Calculated properties

1. Cu2SiSe3 [Cc], carriers: electrons: HSE06 smallest principal electron effective mass (HSE06) 0.14 m₀, largest principal electron effective mass (HSE06) 0.21 m₀, assured DOS mass md* for electrons from HSE06 0.17 m₀, HSE06 Fermi surface complexity factor for electrons 0.9, assured HSE06 conduction-band complexity factor 0.9, smallest HSE06-calculated vertical energy difference between the electron band and the next band near the CB edge 0.74 eV